First-principles data

## orthorhombic Y₅P₄Te [Immm]
DFT (r2SCAN) results
nearest-neighbour bond length d(Y–P): 2.74 Å
nearest-neighbour bond length d(Y–Te): 2.90 Å